When the Si(NH2)3-N(SiH3)2 + HF reaction in water (Si–N bond breaking, silicon nitride cluster model) (3 additional explicit water molecules, 1 M etchant, associative mechanism) is calculated with LC-ωPBE-D3(BJ)/SMD//B3LYP-D4 (remark: this method missed its lab check), the Gibbs energy of the third intermediate relative to the separated reactants (adduct, 25 °C) is -52.1 kJ/mol, the Gibbs energy of the fourth transition state relative to the separated reactants (2 H transfers, 25 °C) is 13.5 kJ/mol, the Gibbs energy of the fourth intermediate relative to the separated reactants (adduct, 25 °C) is 9.6 kJ/mol and the Gibbs energy of the product complex relative to the separated reactants (25 °C) is -70.6 kJ/mol. When a Zn atom (bonded to 4 O at 1.92 to 2.05 Å) in amorphous mixed oxide of indium, gallium and zinc in the atomic proportions 1:1:2 (quenched, defect-free, sample ID 1) is calculated with r2SCAN with semicore states (remark: such values missed their lab check; a learned potential made the glass), the quadrupole coupling C_Q of ⁶⁷Zn is 33.0 MHz. We ran r²SCAN on a B atom occupying an O lattice site (B_O) in m-ZrO2 (4e site, 3 Zr + 1 O neighbors, mean distance 2.21 Å) and found that its unpaired electrons (charge +5) is 0.0, its unpaired electrons (charge +3) is 0.0, its unpaired electrons (charge +1) is 0.0, its unpaired electrons (charge 0) is 1, its unpaired electrons (charge -1) is 0.0 and its unpaired electrons (charge -3) is 0.0. When the reaction O-H* + Mo(NtBu)2(NMe2)2 → O-Mo(NtBu)(NHtBu)(NMe2)2* (Mo(NtBu)2(NMe2)2 = bis(tert-butylimido)bis(dimethylamido)molybdenum) on Cu2O(100) with 5.6 bridging OH/nm² (model of native copper oxide) (A = 1.43 nm² per cell) is calculated with optB88-vdW//r2SCAN+rVV10 (remark: not checked against measurements), the reaction energy (from the separated reactants to the adsorbed products) is -1.62 eV. We ran r²SCAN on wurtzite GaN co-doped with Zn (16.7% of cation sites) and Zr (16.7% of cation sites) (zero pressure, single Ga32Zn8Zr8N48 SQS realization, uniform (no nucleation or domain walls) switching through the layered hexagonal structure) (remark: the same calculation in r2SCAN+rVV10 missed its lab check; real films switch at far lower fields) and found that its intrinsic coercive field from the path's steepest slope (forward) is 24.1 MV/cm and its intrinsic coercive field from the path's steepest slope (backward) is 24.6 MV/cm. We ran optB88-vdW//r2SCAN+rVV10 on tricarbonyl(trimethylenemethane)ruthenium adsorbed on pristine (100) surface of TiN (A = 1.16 nm² per cell) (remark: not checked against measurements) and found that its molecular adsorption energy (negative if bound) is -1.26 eV. We ran scalar-relativistic ωB97M-V on an isolated Br⁰–Os⁰ atom pair (zero of energy at infinitely separated atoms, lowest electronic state obtained) (remark: not checked against measurements; lacks spin-orbit coupling, which matters here) and found that its interaction energy (1.8 Å apart) is 2.008 eV, its interaction energy (2 Å apart) is -1.577 eV and its interaction energy (2.2 Å apart) is -2.648 eV. When an H atom (neighbours Ga at 1.54 Å (which has 3 O); nearest O at 2.57 and 2.65 Å) at interstitial H (charge -1; as H on metal; nearest metals Ga at 1.5 Å, Ga at 2.7 Å, Ga at 2.9 Å, Ga at 3.1 Å and Ga at 3.4 Å) in amorphous Ga2O3 is calculated with r²SCAN (remark: such values missed their lab check, which had only other elements; a learned potential made the glass; usually not the lowest form at this charge), the quadrupole coupling C_Q of ²H is 0.080 MHz and the field-gradient asymmetry η is 0.10. When an O atom (bonded to 3 Al at 1.75 to 2.05 Å; 2.9 Å from the defect's centre; 5.1 Å into the amorphous Al2O3 from the interface at the Ga face (0001) of GaN) at an O vacancy (charge 0; 3.6 Å into the amorphous Al2O3 from the interface at the Ga face (0001) of GaN) in a stack of Al2O3 layer on the (0001) surface of GaN is calculated with HSE (remark: one small model of the interface; the glass has partly ordered), the intrinsic-atomic-orbital (IAO) charge of O (ground state) is -0.91 e. When the dissociative attachment of a free electron to ZnFBr (gas phase, products ZnBr⁻ and F) is calculated with PBE0-D3(BJ)//ωB97X-D3(BJ) (remark: not checked against measurements), the thermochemical threshold energy at 0 K is 2.81 eV. When a N atom occupying an O lattice site paired with a C atom occupying an O lattice site (N_O–C_O) in bixbyite In2O3 (most favourable atomic arrangement for each defect charge) is calculated with r²SCAN (remark: not checked against measurements), the lowest principal value of the elastic dipole (positive if it expands the crystal) (charge +3, Fermi level at the valence band top) is 13.1 eV, the middle principal value of the elastic dipole (positive if it expands the crystal) (charge +3, Fermi level at the valence band top) is 14.2 eV and the highest principal value of the elastic dipole (positive if it expands the crystal) (charge +3, Fermi level at the valence band top) is 16.4 eV. When a free-standing (100) film of 6 cation layers cut from non-polar orthorhombic (Pbcn) HfO2 (indexed on a 4.9 × 5.7 × 5.2 Å cell, with 1 HF taken up on each face per 30 Å² cell) is calculated with one-shot HSE06 on r2SCAN+rVV10 orbitals and geometries (remark: not checked against measurements; sensitive to the arrangement of H), the change in ionisation energy from the bare film (from the bulk band edge, mean of both faces) is 0.24 eV. We ran RPBE//r2SCAN+rVV10 on the reaction Ru(EtCp)2 → C14H17Ru* + H* (dissociative adsorption) on clean Ir(111) (A = 1.02 nm² per surface cell) (remark: not checked against measurements) and found that its reaction energy (from the separated reactants to the product, at the best site found) is 1.28 eV. We ran transition-state theory on HSE06-D3(BJ)//r2SCAN+rVV10 on the reaction N-H* + RuO4 → N-RuO3(OH)* on β-Si3N4(0001) with 6.0 Si-H and 6.0 NH per nm² (1.50 nm² cell, gas at 10 Pa) (remark: r2SCAN+rVV10 missed its lab check on sticking probabilities; an electron probably moves on adsorption; its electronic state is in doubt; the product can fall back, so it assumes a further step that takes 1 s; with estimated vibrations) and found that its log10 of the net rate per site in s⁻¹, ignoring competing reactions (150 °C) is -25.4, its log10 of the net rate per site in s⁻¹, ignoring competing reactions (250 °C) is -22.8, its log10 of the net rate per site in s⁻¹, ignoring competing reactions (350 °C) is -21.0 and its log10 of the net rate per site in s⁻¹, ignoring competing reactions (450 °C) is -19.7. We ran r2SCAN+rVV10 on the O adatom defect in free-standing monolayer WSi2N4 and found that its most stable charge with Fermi level in mid gap is -1 e. We ran HSE06 on r2SCAN geometries on an O atom (bonded to 1 In, 1 Ga and 2 Zn; 2.95 Å from the defect) at interstitial H (charge -1; as a hydroxyl; nearest metals Zn at 2.4 Å, Zn at 2.4 Å, In at 2.5 Å, Ga at 2.6 Å and In at 2.6 Å) in amorphous InGaZnO4 (cooled at 270 K/ps) (remark: such values missed their lab check; a learned potential made the glass; metals trap two of the electrons, and in HSE06 such forms are almost never as stable as charge +1) and found that its quadrupole coupling C_Q of ¹⁷O is -2.48 MHz. When the reaction 1/2 I2(g) → I(surface) on I/RuAl(110) with 12.0 I atoms nm⁻² adsorbed on the originally clean surface (surface area of 1.00 nm² per cell) is calculated with r2SCAN+rVV10 (remark: this method missed its lab check; a rebuilt layer, which a real surface needn't reach; r2SCAN+rVV10's magnetism here may be an artefact), the mean reaction energy (from zero up to this coverage) is -1.35 eV and the mean reaction energy (from 8.0 per nm² up to this coverage) is -0.29 eV. When an O atom (neighbours In at 2.15 Å (which has 6 O), In at 2.19 Å (6 O), In at 2.25 Å (6 O), In at 2.27 Å (6 O)) in amorphous mixed oxide of indium, gallium and zinc in the atomic proportions 2:1:1 (sample 3, generated by quenching, no defect introduced, smeared by 1 eV, energy axis anchored to the peak position measured for ZnO) is calculated with r2SCAN with half a core hole (remark: not checked against measurements; a learned potential made the glass), the peak cross-section of the O K-edge absorption (1st of 3 peaks) is 1.20 Mb, the peak cross-section of the O K-edge absorption (2nd of 3 peaks) is 0.98 Mb and the peak cross-section of the O K-edge absorption (3rd of 3 peaks) is 0.41 Mb. When the reaction Mo(cyclo[CCHCHCHCHCH])(C6H6)* → Mo(C6H6)* + cyclo[CCHCHCHCHCH]* on Mo/N-terminated β-Mo2N(001) is calculated with harmonic transition-state theory on RPBE//rev-vdW-DF2 (remark: a much lower path may exist), the log10 of the forward rate constant in s⁻¹ (200 °C) is -9.0, the log10 of the forward rate constant in s⁻¹ (300 °C) is -5.2, the log10 of the forward rate constant in s⁻¹ (400 °C) is -2.5 and the log10 of the backward rate constant in s⁻¹ (300 °C, per site at unit coverages) is -4.6. When Ag in place of one Si atom in the top plane of the Si-terminated tetragonal MoSi2(112) surface is calculated with rev-vdW-DF2 (remark: this method missed its lab check on pure metals), the substitution energy (Ag taken from solid Ag, Si returned to solid Si) is 0.69 eV and the segregation energy (from the like site 4.4 Å deep, negative if this site is favored) is -2.23 eV. When an O atom (bonded to 1 In, 1 Ga and 1 Zn; 3.11 Å from the defect) at interstitial H (charge -1; as H on metal; nearest metals Zn at 1.6 Å, Zn at 1.7 Å, Ga at 2.8 Å, Zn at 3.3 Å and Ga at 3.3 Å) in amorphous mixed oxide of indium, gallium and zinc in the atomic proportions 2:1:2 is calculated with HSE06 on r2SCAN geometries (remark: such values missed their lab check; a learned potential made the glass; usually not the lowest form at this charge), the quadrupole coupling C_Q of ¹⁷O is 5.90 MHz. When a surface Ti atom (bonded to 8 Si, and to 5 C of the adsorbate; 0.5 Å above the adsorbate-free surface's top heavy atom) beside reacted Pt(MeCp)Me3 (split into C3H9Pt (on Si and Ti) and C6H7 (on Ti)) on bare (001) surface of C54-TiSi2 (surface coverage 0.64 nm⁻²) is calculated with r2SCAN ΔSCF on r2SCAN+rVV10 geometries (remark: its lab check passed, but had no case like this; the thin slab distorts; the surface is metastable, as it has a lower form; its calibration, in a metal, may not carry over; other products may be lower), the core-level Ti 2p3/2 binding energy (from the Fermi level, calibrated to one measured line) is 454.25 eV. We ran DD-PBE0 on HSE06 geometries on Ge on Si's site next to interstitial C in diamond cubic Si [Fd-3m] (charge +1, spin 1/2, about Cs symmetry, nucleus: Si with 1 C at 1.77 Å and 2 Si at 2.29 Å, 1.77 Å from the atom with the most spin) (remark: sensitive to the k-mesh) and found that its net spin on the atom (in its Voronoi cell) is 0.012 electrons. We ran rev-vdW-DF2 on the surface step CH3NC(CH3)NC* + O* → CH2NC(CH3)NC* + OH* on the (111) face of rhodium (remark: not checked against measurements) and found that its reaction energy (each species adsorbed separately) is 0.09 eV. When the band of the antisymmetric C-H stretch of CH3 bonded to N (the lower in wavenumber of 2 such; 2 modes per cell) at the reacting site after the step O-H* + SiMe2(NMe2)2 → O-SiMe2(NMe2)* + HNMe2 on alpha-cristobalite SiO2 (101) surface carrying 4.9 × 10¹⁴ single silanols/cm² (in-plane cell area of 1.6 nm²) is calculated with GGA-PBEsol (remark: such values missed their lab check in r2SCAN+rVV10; the product may have lower forms), the harmonic wavenumber (intensity-weighted mean) is 2981 cm-1. When one HCl molecule on free-standing graphene with a six-atom hole (one ring) whose 6 rim atoms each carry one H is calculated with r2SCAN+rVV10, the zero-point correction to the energy relative to the free gas (at the transition state for passing through) is 0.071 eV. When the reaction SiCl* + H* → HCl* + Si* on Si-terminated ZrSi2(021) (axes c < a < b) is calculated with harmonic transition-state theory on RPBE//rev-vdW-DF2, the log10 of the forward rate constant in s⁻¹ (200 °C, per site at unit coverages) is -6.3, the log10 of the forward rate constant in s⁻¹ (300 °C, per site at unit coverages) is -2.9, the log10 of the forward rate constant in s⁻¹ (400 °C, per site at unit coverages) is -0.5 and the log10 of the backward rate constant in s⁻¹ (300 °C, per site at unit coverages) is 11.3. When a F atom occupying a P lattice site (F_P) in c-BP (+1 charge state, 1 unpaired spin, F displaced from the lattice site on relaxation, without phonon-carrier scattering) is calculated with PBEsol (partly with r2SCAN force constants) + T-matrix and Boltzmann transport (remark: the same calculation in r2SCAN missed its lab check on dopants that give free carriers; leaves out scattering by the defect's spin or reorientation; from a small supercell, whose images affect the defect strongly), the lattice thermal conductivity at 300 K (1e17 defects/cm³) is 490 W/(m K), the lattice thermal conductivity at 300 K (1e18 defects/cm³) is 454 W/(m K), the lattice thermal conductivity at 300 K (1e19 defects/cm³) is 312 W/(m K) and the lattice thermal conductivity at 300 K (1e20 defects/cm³) is 128 W/(m K). When an O atom (bonded to 2 In, 1 Ga and 1 Zn; to 2 In and 1 Zn without the defect; 3.60 Å from the defect) at interstitial H (charge -1; as a hydroxyl; nearest metals In at 2.3 Å, In at 2.5 Å, Zn at 2.5 Å, In at 2.6 Å and In at 2.8 Å) in amorphous mixed oxide of indium, gallium and zinc in the atomic proportions 4:2:3 is calculated with r²SCAN (remark: not checked against measurements; a learned potential made the glass; metals trap two of the electrons, and in HSE06 such forms are almost never as stable as charge +1; without the cell's charged background, about 0.2 eV higher per unit of positive charge; with the core hole its sign may differ), the initial-state O 1s binding-energy shift (relative to its element's mean in the defect-free film) is 0.04 eV and the initial-state O 1s binding-energy shift (relative to the same atom without the defect) is 0.18 eV. When the gas-phase dissociative electron attachment e⁻ + ZrF4(OH2) → ZrF4⁻ + H2O is calculated with r2SCAN-D4//ωB97X-D3(BJ) (remark: not checked against measurements), the thermochemical threshold energy at 0 K is 0.12 eV. When the gas-phase ligand exchange MoO2Br2 + SiH(CH3)3 → MoH(O)2Br + SiBr(CH3)3 is calculated with transition-state theory with Eckart tunneling on ωB97M-V//ωB97X-D3(BJ) (remark: not checked against measurements), the log10 of the rate constant in cm³ molecule⁻¹ s⁻¹ (100 °C, high-pressure limit) is -26.2, the log10 of the rate constant in cm³ molecule⁻¹ s⁻¹ (200 °C, high-pressure limit) is -23.9, the log10 of the rate constant in cm³ molecule⁻¹ s⁻¹ (300 °C, high-pressure limit) is -22.3 and the log10 of the rate constant in cm³ molecule⁻¹ s⁻¹ (400 °C, high-pressure limit) is -21.2. When wurtzite AlN co-doped with Mg (8.33% of cation sites) and Zr (8.33% of cation sites) ((0001) film, -2% epitaxial strain, one Al40Mg4Zr4N48 SQS supercell) is calculated with LDA (remark: not checked against measurements), the static permittivity perpendicular to c (at fixed strain) is 8.76 and the static permittivity along c (at fixed strain) is 11.02.